## CFeGe2MnSc2 (#8), (010) surface, 5.5 Å slab
PET-OMat-S (machine-learned potential) results
E_surf: 1.9 J/m^2

## RbAuC2 (P4/mmm), (110) surface, 15.8 Å film
PET-OMat-S (machine-learned potential) results
E_surf: 0.1 J/m^2

## In5P2AsSb2 (Imm2), (100) surface, 6.5 Å film
SG4 results
remark: doubtful: it includes the strain energy of another functional's geometry
E_surf: 0.5 J/m^2

## Sc3Se2S (Immm), (100) surface, 3.7 Å film
HSE06 results
remark: doubtful: it includes the strain energy of another functional's geometry
E_surf: 0.8 J/m^2

## lanthanum iron carbide La3FeC3 (#63), (010) surface, 10.6 Å slab
HSE03 results
remark: doubtful: it includes the strain energy of another functional's geometry
E_surf: 0.8 J/m^2

## copper indium oxide CuInO3 (#160), (11-20) surface, 10.2 Å slab
r2SCAN results
remark: doubtful: the cells may differ in a second way, such as a distortion that only some of them made, so their differences needn't come from the stated change
E_surf: 0.8 J/m^2

## ScAuAg intermetallic (#107), (110) surface, 5.0 Å slab
PBEsol results
E_surf: 1.2 J/m^2

## V4AgGaC2 (P-6m2), (11-20) surface, 5.8 Å film
HSE06 results
remark: doubtful: it includes the strain energy of another functional's geometry
E_surf: 2.6 J/m^2